DFT results

With ωB97X-D3(BJ), we obtain for gaseous As(NHMe)3 (name: tris(methylamino)arsine) a q_Hirshfeld(As) of 0.31 e and a Hirshfeld charge on each methylamido ligand of -0.10 e.
Calculations on the complex formed by an O self-interstitial and Al replacing Ga in beta-gallium oxide (#12) (charge +1, at a 6-fold site of Ga and a 3-fold site of O, C1 symmetry, atom: the defect's O, with 1 O and 1 Al as neighbours) with DFT-r2SCAN yield a highest local vibrational mode (LVM) frequency with only this atom allowed to move of 866 cm⁻¹, an Einstein wavenumber along the intermediate principal axis (all other atoms fixed) of 409 cm⁻¹ and an Einstein wavenumber along the softest principal axis (all other atoms fixed) of 271 cm⁻¹.
Calculations on the complex formed by Si replacing Ga and Mg replacing Ga in gallium phosphide (in its lowest form at each charge) with DFT-r2SCAN (remark: not checked against measurements) yield a defect relaxation volume for q = 0 of 3.5 Å3, a minimum dE_f/dε over defect orientations for biaxial tensile strain in the (001) plane, charge state 0 of -30 meV/%, a max. slope of formation energy vs. (001) biaxial tensile strain across orientational variants of the defect, charge 0 of -17 meV/%, a minimum ∂E_form/∂ε over orientations, uniaxial tension along [110] with lateral relaxation, charge state 0 of -18 meV/% and a rate of change of the formation energy with uniaxial-stress tensile strain along [110], q = 0, highest value over orientations of -7 meV/%.
Calculations on one impact of a neutral 25 eV H atom on clean Si(100)-p(2×2) (buckled dimers) + 13.5 F/nm² (incident along the normal, aimed at a point 0.1 Å from the highest Si atom, on a line that passes 1.30 Å from F 0.8 Å above the top and 1.50 Å from F 0.6 Å above the top, slab at 0 K, at the moment of the greatest force on the projectile) with PBEsol on r2SCAN geometries (remark: not checked against measurements; the pseudopotentials make the closest collision's repulsion too low; one trajectory, not a mean) yield a potential energy change ΔE_pot from the resting slab and far-off projectile of 23.97 eV.
With DFT-HSE06, we obtain for a vacancy on the Ti sublattice in antiferrodistortive strontium titanate (net spin 1 μB at charge -3 and 0 μB at charge -4) (remark: one charge is never the lowest (negative U); depends on the cell's size; may include a distortion of the host itself; such energies were too low in their lab check) an Eem for electron capture at q = -3 (vertical, if radiative) of 1.03 eV and an E_opt (vertical), hole photoionization to the valence band from charge -3 of 2.33 eV.
With r2SCAN on rescaled PBEsol geometries, we obtain for a freestanding 0.79-nm-thick (0001)-oriented thin film of hexagonal cobalt (#194) (4 atomic layers, with 9.6 H atoms/nm² adsorbed in an ordered layer on the top face, 300 K, current along [11-20]) (remark: not checked against measurements) a ballistic conductance divided by width (Gb/W) of 7.59 G₀/nm, a specific ballistic conductance Gb/A of 0.736 ×10¹⁵ S/m², a ratio of ballistic conductance per cross-sectional area to that of the bulk of 0.693, a conductivity normalised by its bulk value at the same constant τ of 0.640 and a percentage of ballistic conductance carried by majority-spin electrons of 52 %.
With DFT-HSE06, we obtain for the complex formed by N replacing O and Al replacing In in bixbyite indium oxide (charge +2, spin 1/2, on the In site with 6 O at a mean 2.19 Å, about C1 symmetry, nucleus: N with 1 O at 1.37 Å, 1 Al at 1.91 Å and 1 In at 2.53 Å, part of the defect and with the most spin) a p contribution to the site's PAW-sphere spin magnetisation of 0.465 electrons.
Calculations on Ni replacing La in hexagonal lanthanum oxide (charge -1, spin 1, about C3v symmetry, nucleus: La with 7 O at 2.37 to 2.86 Å, 3.94 Å from the atom with the most spin, mean of 6 alike) with DFT-HSE06 (remark: hardly checked against measurements for such a metal; the isotropic part lacks core polarization) yield a smallest-magnitude principal value of the ¹³⁹La hyperfine tensor of 1.85 MHz, a principal ¹³⁹La hyperfine coupling of second-largest magnitude of 2.15 MHz and a largest-magnitude principal value of the ¹³⁹La hyperfine tensor of 3.24 MHz.
Calculations on an O atom (bonded to 1 In, 1 Ga and 1 Zn; 3.88 Å from the defect) at an O vacancy holding one H (charge +1; as H on metal; the missing O was bonded to 2 In and 2 Zn; nearest metals Zn at 1.7 Å, In at 2.0 Å, In at 2.6 Å, Zn at 2.8 Å and Zn at 3.0 Å) in amorphous phase of In-Ga-Zn-O with 5:1:6 cation stoichiometry with DFT-r2SCAN (remark: not checked against measurements; a learned potential made the glass; without the cell's charged background, about 0.2 eV higher per unit of positive charge; with the core hole its sign may differ) yield an O 1s binding energy shift in the initial-state approximation, relative to the O mean in the pristine film of -0.28 eV and an initial-state oxygen 1s core-electron binding energy minus that of the same atom without the defect of 0.00 eV.
With rev-vdW-DF2, we obtain for the sublimation 1/2 Al2(C7H17N2O)2(Me)4(s) → AlC9H23N2O(g) (C7H17N2O has SMILES CN(C)CC([O-])CN(C)C) (molecular crystal, space group P-1, 1 formula unit per primitive cell, hypothetical packing copied from the In analogue, an ordered model of a disordered crystal) (remark: this method missed its lab check on differences between like compounds) a ΔZPVE (solid → vapor) of -5.4 kJ/mol.
Calculations on Mo grain-boundary diffusion in the (10-13)[1-210] symmetric tilt GB of HCP Ru with DFT-r2SCAN (remark: this method missed its lab check) yield a diffusion barrier of the Mo_RuV_Ru pair along [1-210] of 1.26 eV and a diffusion barrier of the Mo_RuV_Ru pair along [30-3-2] of 2.80 eV.
With DFT-r2SCAN, we obtain for an In atom (bonded to 6 O; 2.00 Å from the defect) at an O vacancy (charge +2; the missing O was bonded to 3 In and 1 Ga; nearest metals In at 2.0 Å, In at 2.0 Å, Ga at 2.2 Å, In at 2.6 Å and Ga at 3.7 Å) in amorphous In-Ga oxide (In:Ga = 3:1) (remark: not checked against measurements; a learned potential made the glass; without the cell's charged background, about 0.2 eV higher per unit of positive charge; with the core hole its sign may differ) an In 1s binding energy shift in the initial-state approximation, relative to the In mean in the pristine film of -0.19 eV and an initial-state indium 1s core-electron binding energy minus that of the same atom without the defect of 0.03 eV.
With r2SCAN-D4/SMD//B3LYP-D4, we obtain for the aqueous cleavage of the Si-Si bond of SiH(OH)2-SiH3 (a cluster model of silicon) by water (helped by H3PO4) (3 further explicit waters, etchant at 1 mol/L, direct path with no adduct) (remark: this method missed its lab check) a Gibbs energy of activation at 25 °C taken as the largest increase from the reactants or any preceding minimum of 94.0 kJ/mol and a log10 of the Eyring rate constant per bond (s⁻¹) at 25 °C and 1 M etchant of -3.7.
Calculations on Co(EtCp)2 adsorbed on Si-terminated CoSi2(111) precovered with 16.1 Si per nm² (1.49 nm² cell) with RPBE//rev-vdW-DF2 (remark: the same calculation in rev-vdW-DF2 missed its lab check on clean surfaces; includes a transfer of charge that depends on the cell, and is probably overstated; it binds differently on the clean surface) yield a change in adsorption energy relative to the clean surface (positive = weaker binding) of 0.18 eV.
With r2SCAN+rVV10, we obtain for the band of the symmetric Mo-O stretch of O bonded to Mo and two Ti (mixed with the Mo-O stretch of O bonded to Mo and Ti; one mode per cell) at the reacting site after the step MoO2Cl2 → MoO2Cl* + Cl* on clean (110) facet of rutile TiO2 (1.1 nm² cell) (remark: the product may have lower forms; less sure, as it couples to atoms that were held) a contribution of the assigned motion to the band of 46 %.
With r2SCAN ΔSCF, we obtain for amorphous In-Ga-Zn oxide (In:Ga:Zn = 1:3:2) (defect-free) (remark: such values missed their lab check; a learned potential made the glass) a sample-averaged shift in mean BE(O 1s) − BE(Ga 2p) from crystalline β-Ga2O3, 8 quenched samples of -0.17 eV, a lowest of 8 quenched samples, change in the mean EB(O 1s) − EB(Ga 2p) relative to crystalline β-Ga2O3 of -0.27 eV, a change in the mean O 1s − Ga 2p binding-energy difference relative to crystalline β-Ga2O3, highest of 8 quenched samples of -0.09 eV, a spread (1 SD) of the change in the mean O 1s − Ga 2p core-level binding energy separation among 8 quenched structures of 0.07 eV, a change in the mean O 1s − In 3d binding-energy difference relative to crystalline In2O3, mean over 8 quenched samples of 0.26 eV and a change in the mean O 1s − In 3d binding-energy difference relative to crystalline In2O3, lowest of 8 quenched samples of 0.05 eV.